Calculated properties

Calculations on Cd5HgSe6 (P31m, No. 157) with Stillinger-Weber (force field) yield a shear modulus (Hill average) of 28.92 GPa, a Young's modulus (Hill average) of 73.46 GPa, an energy of mixing from CdSe and HgSe in the P63mc structure of 0.043 meV/atom, a Poisson's ratio (Hill average) of 0.270, a longitudinal speed of sound in a polycrystal of 3.859 km/s and a transverse speed of sound in a polycrystal of 2.166 km/s.

With LDA, we obtain for a Sc_i^{0} center in MgSc2MoO6 (R3, No. 146) (40-atom cell, from the pure elements) (remark: doubtful: it includes the strain energy of another functional's geometry) a defect formation energy of -1.69 eV.

Calculations on Ti8C5O3 (R-3m) with PBEsol+DMFT yield a largest lasting moment of a d shell in the paramagnet of 0.075 μB and a largest instantaneous moment of a d shell of 1.510 μB.

With HSE06, we obtain for N substituting for S (site 2 of 4) in a sheet of TaMo3S4Se4 (1 in 12) a density of states within about 0.4 eV of the Fermi level of 0.142 states/eV per atom.

Calculations on LaYSb (P4/nmm) with HISS yield a volume of 31.2 Å³/atom.

With r²SCAN, we obtain for Ba2Sr4TiO8 (I4/mmm, No. 139) (remark: doubtful) a hole mass (harmonic mean over directions) of 0.953 m_e.

With vdW-DF-cx, we obtain for a Ni_Al^{0} center (next to 6 Al, 2 Co, 2 Ir and 4 Ni) in IrCoNi4Al6 (I4mm, No. 107) (24-atom cell, from the pure elements) (remark: doubtful: it includes the strain energy of another functional's geometry) a defect formation energy of 1.32 eV.

Calculations on a F_i^{0} center in Al5NAs4 (Cm, No. 8) (30-atom cell, from the pure elements) with r2SCAN+D3(BJ)-ATM yield a defect formation energy of -3.91 eV.

With HSE06, we obtain for the (100) surface plane of Sc2ZrAl5 (I4/mmm, No. 139) (8.2 Å film) a theoretical band gap of 0.00 eV.

Calculations on the (100) surface plane of Al5PSb4 (I-4, No. 82) (14.2 Å film) with LDA yield an electron affinity of 4.59 eV.

Calculations on a Vac_Mo^{0} center (next to 3 S and 3 Se) in Mo2SSe2Te (P3m1, No. 156) (24-atom cell) with rSCAN (remark: doubtful: the moment doesn't fit the electron count, so bands are partly filled on this k-mesh) yield a theoretical gap between filled and empty levels of 0.000 eV.

Calculations on a neutral Ge vacancy (next to 5 Ge, 4 Hf and 1 Ta) in Hf2TaGe6 (C222) (36-atom cell, from the pure elements) with HSE06 (remark: doubtful: it includes the strain energy of another functional's geometry) yield a defect formation energy of 2.28 eV.

Calculations on the (311) surface of Cu3Ge (Pm-3m) (4.4 Å film) with PBEsol yield a density of states within about 0.2 eV of the Fermi level of 0.255 states/eV per atom.

Calculations on a neutral Rh interstitial in La6RhZn2 (P-62m) (27-atom cell) with PBEsol yield a density of states within about 0.4 eV of the Fermi level of 1.126 states/eV per atom.

Calculations on a Vac_O^{0} center (site 2 of 4) in BaCaSn2O6 (Pmn2_1, No. 31) (40-atom cell, from the pure elements) with r²SCAN yield a defect formation energy of 4.67 eV.

With r²SCAN, we obtain for a Ru_Co center in V3Co (Pm-3n, No. 223) (1 in 8) a density of states within about 0.4 eV of the Fermi level of 0.883 states/eV per atom.

With SCAN+rVV10, we obtain for a neutral In-on-Ga antisite (site 1 of 2) in InGa3Sb4 (Pmm2) (32-atom cell, from the pure elements) (remark: doubtful: it includes the strain energy of another functional's geometry) a defect formation energy of 0.00 eV.

With HSE06, we obtain for a Sb_P^{0} center in Al3PAsSb (C222_1, No. 20) (24-atom cell, from the pure elements) (remark: doubtful: it includes the strain energy of another functional's geometry) a defect formation energy of 1.16 eV.

With PET-OMat-S (machine-learned potential), we obtain for the (010) surface plane of Ir7Rh3 (C2/m, No. 12) (3.8 Å film) a surface energy of 2.67 J/m2.

Calculations on a Zn_Au center in AuCuF6 (R-3, No. 148) (1 in 4) with r²SCAN (remark: doubtful: two programs disagree under PBEsol) yield a lattice constant a of 5.128 Å, a lattice constant c of 13.69 Å, a mean distance from the doped site to its 6 nearest neighbours of 2.014 Å and a change in volume per atom of -5.527 %.

With HSE06, we obtain for a Vac_La^{0} center in La2RhPtP2 (P3m1, No. 156) (54-atom cell) a density of states within about 0.4 eV of the Fermi level of 0.282 states/eV per atom.

Calculations on Bi3S4 (R-3m, No. 166) with optB86b-vdW yield a density of states within about 0.4 eV of the Fermi level of 0.332 states/eV per atom.

With PET-OMat-S (machine-learned potential), we obtain for a Pd_Ru center in Mo2RuAl5 (P4/mmm, No. 123) (1 in 4) a substitution energy of -0.89 eV.

Calculations on S substituting for O in BeO (F-43m) (1 in 27) with LDA yield a theoretical widest gap near the Fermi level of 5.239 eV and a theoretical gap between filled and empty levels of 5.239 eV. Measurements on undoped BeO (P63mc) find a band gap of 10.6 eV.

With MS-PBEl, we obtain for O substituting for C (next to 6 Zr) in ZrTaCSn (P-3m1) (1 in 8) (remark: doubtful: it includes the strain energy of another functional's geometry) a substitution energy of -2.46 eV.

Calculations on a neutral Pt vacancy in Nb3Mo3PtAl (R3) (32-atom cell, from the pure elements) with PET-MAD-S 1.6 (machine-learned potential) yield a defect formation energy of 4.70 eV.

Calculations on the (010) surface plane of V2TiMoO8 (Cmm2, No. 35) (9.9 Å film) with r2SCAN+rVV10 yield a work function of 5.04 eV.

With HSEsol+SOC, we obtain for the (110) surface plane of Mg2YAg (F-43m, No. 216) (12.4 Å film) a theoretical band gap of 0.00 eV.

With r²SCAN, we obtain for a neutral Pd vacancy (site 3 of 4) in MgHf2Pd9 (P4/mmm) (24-atom cell) a density of states within about 0.4 eV of the Fermi level of 0.427 states/eV per atom.

With HSE06, we obtain for TmAl2 (Fd-3m, No. 227) a density of states within about 0.4 eV of the Fermi level of 1.309 states/eV per atom, a spin polarisation near the Fermi level of -65.97 % and a largest spin moment on one atom of 1.611 μB.

With HSE06, we obtain for MnCoFePt5Pd2Ni2 (Pm) a net moment of 1.14 μB/atom.

Calculations on a Br_i^{0} center in RbVOBr4 (C2, No. 5) (28-atom cell) with HISS (remark: doubtful) yield a theoretical widest gap near the Fermi level of 2.062 eV.